compound & symmetry & system & theory & remark & result \\
\hline
GaAlBAs3 & Cm & V_{As}× defect (site 2 of 3), simulation box of 36 atoms & DFT (r2SCAN) & doubtful: the result may have an error that comes from the set-up or the analysis & mean outward relaxation of the nearest neighbours around the defect 0.369 angstrom \\
Ti3Cu2Al4 & C2/m & (010) surface, 6.4 Å thick & hybrid DFT (HSE06) & - & calculated band gap Eg 0.00 eV \\